Calculated properties

molybdenum monophosphide (MoP) (P-6m2)
functional: RPBE
enthalpy of formation: -0.64 eV/atom